Formula  Space group  System  Functional  Remark  Result
2H-phase MoTe$_2$ (P63/mmc) with 1% N-for-Te substitution (dopant concentration 2.6×10²⁰ cm⁻³)  -  bulk layered crystal, periodic array of neutral dopants, at the undoped r2SCAN+rVV10 lattice, no spin-orbit coupling  r2SCAN on r2SCAN+rVV10 geometries  not checked against measurements; its carriers are neither clearly free nor bound; the valence band edge is ill-defined  doping-induced energy shift of the lowest VBM sublevel, minority spin -0.119 eV; spectral weight of the lowest VBM-derived level (minority spin) 54 %; doping-induced shift of the second-lowest level of the split valence band edge (minority spin) 0.266 eV; minority-spin spectral weight carried by the second-lowest level arising from the splitting of the valence band maximum (VBM) 38 %
α-cristobalite SiO2(101) with 2.4 OSiMe3 and 2.4 OH per nm²  -  surface Si atom (bonded to O and 2 C, and to Si of the adsorbate; 1.4 Å below the adsorbate-free surface's top heavy atom) beside reacted SiCl2 (turned into CH3Cl2Si (with CH3 from the slab, on Si)), coverage 0.61 per nm²  r2SCAN+rVV10  one of several forms of this termination; other products may be lower  length of the Si–O bond 1.66 Å; min. Si-C bond distance 1.86 Å; maximum bond distance r$_{max}$(Si–C) 1.87 Å; d(Si–Si) to the adsorbate 2.37 Å
Pca2₁ ZrO$_2$ with 3.12% Y on cation sites and 1.56% Cl on anion sites  -  stress-free, one quasi-random Zr31YO63Cl cell, uniform polarization reversal with the polar and spacer layers swapping roles  r2SCAN+rVV10  -  anion switching displacement relative to the cations (mean) 0.550 Å; average dynamical charge per anion along the switching path -1.93 e
TiSi$_2$ (titanium disilicide)  Fddd  indium atoms randomly occupying silicon lattice sites, 11.9 per 100 lattice sites, or 18% of the Si sites, atoms at rest, averaged over directions  r2SCAN + Kubo-Greenwood on PBEsol geometries  -  residual resistivity ρ$_0$ 57.2 μΩ·cm; ρ$_{res}$/c (c = defect concentration) 4.8 μΩ cm per % of sites
wurtzite aluminum nitride  P6$_3$mc  complex of zinc on the aluminum site and gallium on the aluminum site, charge +1, spin 1, about Cs symmetry, nucleus: N with 3 Al at 1.91 Å and 1 Zn at 2.15 Å, with the most spin  hybrid DFT (HSE06)  -  ¹⁴N Fermi contact hyperfine constant 7.51 MHz; dipolar hyperfine coupling T of ¹⁴N (A∥ = A$_{iso}$ + 2T) 13.3 MHz; e²Qq/h (¹⁴N) 5.07 MHz; EFG asymmetry (V$_{xx}$ − V$_{yy}$)/V$_{zz}$ 0.05; spin density integrated over the atom's Voronoi cell 0.570 electrons; s-orbital spin population in the atom's PAW sphere 0.013 electrons
diffusion of the pair of substitutional Ag and a vacancy on Al sites along the coincidence interface of Al3Sc(111) with O-terminated α-quartz SiO2(0001)  -  matched at 3:4 surface cells, rotated by 30°, SiO2 strained by 1.7% and 1.7%  RPBE  the same calculation in r2SCAN missed its lab check; an idealized interface; a lower structure may exist  point-defect segregation energy from bulk Al$_3$Sc (negative if exothermic) -1.81 eV
fluorinated m-ZrO$_2$(001), 7.5 F nm⁻² in bridging sites  -  recoil ejection of ZrF from the surface, kick along the outward normal to the group ZrF as a whole with ligands that it shared with its neighbours, which has 4 Zr-O, 1 Zr-F and 1 F-Zr bonds to the surface and whose Zr lies 1.14 Å below the highest atom, 1.07 nm² cell at 0 K, one trajectory after a recoil of 12.28 eV, the departing fragment being the kicked atoms with any ligands that hung on them, less any that have broken away  r2SCAN molecular dynamics  may be off, as the trajectory didn't conserve energy well  total on-site magnetic moment of the departing fragment's atoms at 149.72 fs 0.00 μ_B; total on-site magnetic moment of the departing fragment's atoms at 212.71 fs 0.00 μ_B
Ga$_2$O$_3$ in the amorphous phase  -  nearest metal to an H on metal at an O vacancy holding one H (charge -1; with two electrons trapped on metals)  r2SCAN ΔSCF  not checked against measurements; a learned potential made the glass; without the cell's charged background, about 0.2 eV higher per unit of positive charge; some sites aren't minima in HSE06; some sites include a lasting rearrangement of the glass  avg. ΔBE(Ga 2p) (24 Ga sites, vs. mean Ga BE of the defect-free film) -0.27 eV; ΔE$_B$(Ga 2p) relative to the Ga average in the defect-free film (minimum of 24 Ga sites) -0.81 eV; shift in Ga 2p core-electron binding energy (ΔCEBE) from the Ga average of the film without defects, maximum of 24 gallium sites 0.39 eV; mean Ga 2p binding-energy shift of the 7 sites coordinated by 3 O and 1 H, referenced to the mean for Ga in the defect-free film -0.24 eV; mean Ga 2p binding-energy shift of the 16 sites coordinated by 4 O and 1 H, referenced to the mean for Ga in the defect-free film -0.27 eV
gas-phase reaction CH2CCHCHCHCCH → CH2CCCHCHCCH + H  -  -  a collision-limit estimate on r2SCAN-D4//PBE0-D3(BJ) with Lindemann falloff  not checked against measurements  log10 of an upper bound on the rate constant in s⁻¹ at 300 °C, in 100 Pa of N$_2$ -12.7
Sr$_4$Ti$_3$O$_{10}$:Pb (Ruddlesden-Popper structure, 4 Pb in place of Sr per 2 f.u.)  -  lowest arrangement found, stress-free, space group P1, the ideal Ruddlesden-Popper cell's axes a ≤ b, single domain at 0 K and fixed strain  DFT (LDA)  the same calculation in r2SCAN+rVV10 missed its lab check; the cell is polar, so this may be a frozen ferroelectric's response  directionally averaged static relative permittivity ε$_r$ 130; zero-frequency relative permittivity along a 139; zero-frequency dielectric constant for E ∥ b 88.0; zero-frequency relative permittivity for E ∥ c 162
N_O near the a-SiO$_2$/a-InGaZnO$_4$ interface  -  0.3 Å into the amorphous SiO2 from interface 1, at a site bonded to 1 In + 1 Si + 1 Zn, Fermi level at the VBM of amorphous InGaZnO4, against N2 molecules and O2 molecules  HISS  one site in one model; includes a wider rearrangement of the stack; not converged with the cell's size; an unsure charge correction; its depth differs with its charge; not checked against measurements  formation energy (q = +5) -6.31 eV
bond-breaking step that turns adsorbed AlH(CH$_3$)F into adsorbed Al(CH$_3$)F plus hydrogen adatom on Al/Ru-terminated RuAl(110)  -  -  optB88-vdW//rev-vdW-DF2  this method puts whole depositions too far uphill  energy change of the surface reaction, each species adsorbed on its own 0.19 eV
dissociation of adsorbed CH$_3$OH into adsorbed CH$_2$OH and H on CO-precovered Mo(321) (9.0 CO per nm²)  -  1.11 nm² cell  harmonic transition-state theory on optB88-vdW//rev-vdW-DF2  the same calculation in rev-vdW-DF2 missed its lab check on clean surfaces' barriers; the layer rearranges into a higher form than its reference, and a lower one may exist; the layer has a lower arrangement that the search missed; the search may have missed a lower arrangement of the layer  log10 of the reverse rate coefficient in s⁻¹ per surface site at 300 °C, for unit coverages of the reacting species 3.6
AlSb (aluminum antimonide)  F$\bar{4}$3m  in tension along [111], other stresses relaxed  HSE06 on r2SCAN geometries  the same calculation in r2SCAN missed its lab check  ideal tensile strength (ITS) estimate at the critical strain from r2SCAN 11.3 GPa
fcc Rh Σ9 (114)[1$\bar{1}$0] symmetrical tilt grain boundary containing P  -  0.82 solute atoms per nm²  RPBE  the same calculation in r2SCAN missed its lab check  lowest segregation energy E$_{seg}$,min with respect to the most stable solute site in bulk Rh (negative if bound) -0.89 eV
ordered In$_{0.5}$Al$_{0.5}$P  P$\bar{4}$m2  boron on the phosphorus site  hybrid DFT (HSE06)  -  most positive thermodynamically stable charge state 0.00 e; q$_{min}$ (lowest stable charge state) -2 e
amorphous In-Zn oxide (In:Zn = 5:1)  -  O atom (bonded to 2 In and 2 Zn; 3.39 Å from the defect) at interstitial H (charge +1; as a hydroxyl; nearest metals In at 2.4 Å, In at 2.6 Å, Zn at 2.8 Å, In at 2.8 Å and In at 2.8 Å)  HSE06 on r2SCAN geometries  such values missed their lab check; a learned potential made the glass  ¹⁷O quadrupole coupling constant (C_Q) 2.34 MHz
anatase TiO2  I41/amd  N on O's site next to N on O's site, charge +1, spin 1/2, about Cs symmetry, nucleus: O with 3 Ti at 1.92 to 1.99 Å, 2.9 Å from the atom with the most spin, mean of 2 alike  DD-PBE0 on HSE06 geometries  this charge is never the stable one  Fermi contact hyperfine coupling a$_{iso}$ of ¹⁷O -2.49 MHz; ¹⁷O anisotropic hfi parameter (A∥ − a)/2 -2.56 MHz; quadrupolar coupling constant χ of oxygen-17 -1.03 MHz; spin density integrated over the atom's Voronoi cell 0.019 electrons
TiN(100) surface without adsorbates  -  one impact of a neutral 5 eV Cl atom, incident along the normal, aimed at a point 0.1 Å from the highest Ti atom, on a line that passes 0.10 Å from Ti 0.2 Å below the top and 0.10 Å from N 2.2 Å below the top, slab at 0 K, at the moment of the greatest force on the projectile  PBEsol on r2SCAN geometries  not checked against measurements; one trajectory, not a mean  potential energy U, with U = 0 for the slab at rest and the projectile infinitely far away 2.79 eV
bond-breaking step that turns adsorbed CH$_3$C(CH)O into adsorbed CH$_3$CCH plus oxygen adatom on Co/Si-terminated CoSi$_2$(110)  -  -  harmonic transition-state theory on r2SCAN+rVV10//rev-vdW-DF2  the same calculation in rev-vdW-DF2 missed its lab check on barriers  log10 of the forward rate constant in s⁻¹ at 200 °C 8.0; log10 of the forward rate constant in s⁻¹ at 300 °C 8.8; log10 of the forward rate constant in s⁻¹ at 400 °C 9.4; log10 of the reverse rate coefficient in s⁻¹ per surface site at 300 °C, for unit coverages of the reacting species -1.5
bare Au(111)  -  ordered monolayer of the phosphonic acid C6H6F9O3P (R-PO(OH)2 → RPO3H* + ½ H2, R = 1H,1H,2H,2H-perfluorohexyl), 2.29 molecules per nm², 1 per cell  rev-vdW-DF2  this kind of calculation missed its lab check; such tilts were far too large; without the herringbone reconstruction  polar angle of the tail axis measured from the substrate normal 68 degrees
(001)-oriented SnF$_4$ surface  -  ligand transfer F* + Ga(CH3)3 → CH3* + GaF(CH3)2, which hands CH3 to a top Sn atom (originally bonded to 6 F), 1.65 nm² cell  rev-vdW-DF2//r2SCAN+rVV10  r2SCAN+rVV10 missed its lab check on barriers; its electronic state is in doubt  intrinsic barrier from the adsorbed state 0.53 eV
the reaction Mo(HN(CH3)2)(N(CH3)2)3(NH2)* → Mo(N(CH3)2)3(NH2)* + HN(CH3)2* on Mo/N-terminated β-Mo2N(001)  -  -  rev-vdW-DF2  this method missed its lab check; the barrier may be too low, as DFT didn't follow the whole path  energy barrier for the surface reaction from the adsorbed initial state 0.71 eV
ordered AlSb$_{0.75}$As$_{0.25}$  P$\bar{4}$3m  interstitial boron atom, an ordered alloy  r2SCAN+rVV10 with HSE06 band edges  a lower state may be missing; a charge may not be stable; such peaks were too low in GaN  peak photon energy emitted if hole capture by the 0 charge state is radiative 0.53 eV